First-principles data

rev-vdW-DF2 predicts that Ge₈SSe₇ in Pm, monoclinic has a cell volume per atom of 23.3 A^3/atom.
DFT (PBEsol) predicts that Ga2AlSb3 in P3m1 has a cell volume per atom of 28.7 A^3/atom.
r2SCAN meta-GGA predicts that InN₃Sc₂ in P-3m1, trigonal (ε_[0001] = +1%, uniaxial) has a cell volume per atom of 11.9 A^3/atom.
DFT (PBE) predicts that Fe₂Ni₃Pt₃ in Cmmm, orthorhombic (under 10 GPa) has a cell volume per atom of 12.6 A^3/atom.
SevenNet-0 (machine-learned potential) gives Co₃Cu₃Sn₂ in Pmm2, orthorhombic (ε_[100] = +1.2%, uniaxial) a cell volume per atom of 13.5 A^3/atom.
MACE-MPA-0 (machine-learned potential) predicts that O₅TiW in Pmn2₁, orthorhombic has a cell volume per atom of 13.7 A^3/atom.
SevenNet-l3i5 (machine-learned potential) predicts that Ir₃O₈Ti in C2/m, monoclinic (ε_[010] = +3.6%, uniaxial) has a cell volume per atom of 11.1 A^3/atom.
DFT (PBE) gives Mg2CdZn2O5 in R3m a cell volume per atom of 13.2 A^3/atom.